DFT results

When PtCu2In (space group I-4m2) is calculated with HSEsol+SOC, the volume is 14.3 Å³ per atom.
We ran PBEsol on Ga3AlPSb3 (space group Pmm2) and found that its formation energy is -0.17 eV per atom.
We ran PBEsol on Rb5AgO2Te (space group P4/mmm) (remark: doubtful) and found that its hole mass (harmonic mean over directions) is 1.905 m_e.
When Ag4Ge2S4TeSe (space group Cm) is calculated with PET-OMat-S (machine-learned potential), the bulk modulus is 47 GPa.